First-principles data

At the DFT-r2SCAN level, Cs3Rb3AlF8 (R-3m) shows a nearest neighbours (Al–F) of 1.83 Å, a nearest neighbours (Rb–F) of 2.76 Å and a nearest neighbours (Cs–F) of 2.93 Å. According to DFT-r2SCAN, cubic Fr2TlEuF6 (Fm-3m) has a mean Bader basin volume (Fr) of 42.3 Å³, a mean Bader basin volume (Tl) of 27.6 Å³, a mean Bader basin volume (Eu) of 15.0 Å³ and a mean Bader basin volume (F) of 17.8 Å³. According to DFT-r2SCAN, Zr4Zn3Al (P4/mmm) has a mean Bader basin volume (Zr) of 17.0 Å³, a mean Bader basin volume (Zn) of 19.7 Å³ and a mean Bader basin volume (Al) of 21.0 Å³. According to DFT-r2SCAN, monoclinic V4CSe5 (C2/m) has an electrons per atom (filled shells, V 3d) of 3.8, a band centre from the Fermi level (filled shells, V 3d) of -2.53 eV, an electrons per atom (filled shells, C 2p) of 3.4, a band centre from the Fermi level (filled shells, C 2p) of -4.26 eV, an electrons per atom (filled shells, Se 4p) of 4.4 and a band centre from the Fermi level (filled shells, Se 4p) of -3.27 eV. At the r2SCAN shifted to the HSE06 gap level, tetragonal Sc2VO4(AsO4) (I-4m2) shows an onset of direct absorption at 1 per μm of 4.81 eV, a theoretical onset above band gap of 0.04 eV, an onset of direct absorption at 10 per μm of 5.30 eV, a direct absorption at 589 nm of 0.00 per μm and an efficiency of an ideal solar cell 0.5 μm thick by direct absorption of 0.0 %. At the DFT-HSE06 level, monoclinic Ni2(TeO3)Cl2 (P21/m) shows a sizes of the largest moments within atomic spheres (Ni) of 1.69 μB. According to DFT-r2SCAN, trigonal HfZr3C2S2 (P3m1) has an elastic constant (C11) of 318 GPa, an elastic constant (C12) of 91.2 GPa, an elastic constant (C13) of 106 GPa, an elastic constant (C33) of 336 GPa, an elastic constant (C44) of 143 GPa and an elastic constant (C14) of 1.4 GPa. At the DFT-r2SCAN level, hexagonal Ta2Co3Ga (P63/mmc) shows a nearest neighbours (Co–Co) of 2.32 Å, a nearest neighbours (Co–Ga) of 2.48 Å and a nearest neighbours (Ta–Co) of 2.82 Å. At the DFT-r2SCAN level, orthorhombic UTeS (Pnma) shows a resistivity times mean free path along worst axis of 523 ×10⁻¹⁶ Ω m². According to DFT-r2SCAN, monoclinic ZnAl2Se2S2 (Pm) has a bulk modulus of 44 GPa. According to DFT-r2SCAN, tetragonal Y2IrAgC (P4/mmm) has a mean interband ε2 from 800 to 2500 nm of 23. According to DFT-r2SCAN, tetragonal TiMnCo2Pt2Al2 (P-4m2) has a states at the Fermi level per eV per atom of its element (Ti 3d) of 0.61, a states at the Fermi level per eV per atom of its element (Mn 3d) of 0.16, a states at the Fermi level per eV per atom of its element (Co 3d) of 0.14, a states at the Fermi level per eV per atom of its element (Pt 5d) of 0.13 and a states at the Fermi level per eV per atom of its element (Al 3p) of 0.22.